Crystal & Space group & Case & Theory & Remark & Result & experiment \\
\hline
Ca$_2$TaWN$_4$ & P-6m2 & - & derived from r2SCAN and from Eliashberg theory (on PBEsol's linear response) & - & thermodynamic critical field H$_c$ at 0 K 75 mT & - \\
BaAl$_2$Ge$_2$ & I4/mmm & - & r2SCAN meta-GGA & - & ρ$_{calc}$ 4.70 g/cm^3; energy relative to competing phases 11 meV per atom; cohesive energy 3.88 eV atom⁻¹; DOS(E$_F$) 0.19 per eV per atom & - \\
tetragonal PbTiO$_3$ & - & temperature: 300, carriers: holes, doping: 19 & r2SCAN's bands with HSE06's correction to the gap (with spin-orbit coupling) & - & calculated band gap with SOC 3.19 eV & - \\
CaMg2Pd & Cmcm & - & r2SCAN meta-GGA & - & formation energy per atom -0.48 eV atom⁻¹ & - \\
In3AsSe3 & Cmc21 & - & r2SCAN+rVV10 & - & calculated E$_g$^dir 1.02 eV & - \\
NbCl5 & I4/m & - & r2SCAN+rVV10 & - & formation energy per atom -1.47 eV atom⁻¹ & NbCl5 (monoclinic, C2/m): formation enthalpy -797.5 kJ/mol (298 K) \\
Nb$_4$N$_5$ & I4/m & - & r2SCAN meta-GGA & - & degree of current spin polarization (negative when minority-spin dominated) 0.0 %; minimum plasma energy ħω_p over all directions 2.90 eV; intraband plasma frequency maximised over crystal directions 7.76 eV; bulk resistivity times mean free path, ρ$_{0λ}$ 15.1 10⁻¹⁶ Ω m²; resistivity times electron mean free path along the axis where the product is smallest 7.1 10⁻¹⁶ Ω m²; resistivity times electron mean free path along the axis where the product is largest 35.0 10⁻¹⁶ Ω m² & - \\
Lu$_3$InO$_6$ & R-3 & - & r2SCAN meta-GGA & - & calculated E$_g$^dir 3.97 eV & - \\
K$_3$CuAg$_2$As$_2$ & C2/m & gap: HSE06, wavelength: 589, thickness: 500 & r2SCAN with independent particles and HSE06's gap, where absorption reaches 1 per μm & by direct transitions alone, 0.10 eV above the indirect gap & threshold energy hν for an absorption coefficient of 1 per micron 1.83 eV & - \\
Cd$_2$SnSe$_4$ & I-4 & - & r2SCAN+rVV10, averaged at 300 K & - & avg. m$_h$* 0.68 m_0 & - \\
Cd$_2$Ta$_2$O$_6$Se & Fd-3m & - & HSE06, on the structure from r2SCAN, of the electrons alone, at long wavelengths & - & optical birefringence from the HSE06 hybrid functional 0.000; index of refraction calculated with HSE06 2.263 & - \\
TaNbO2I4 & Cm & - & r2SCAN+rVV10 & - & ρ$_{calc}$ 6.27 g/cm^3; energy relative to competing phases 32 meV per atom; cohesive energy 4.80 eV atom⁻¹ & - \\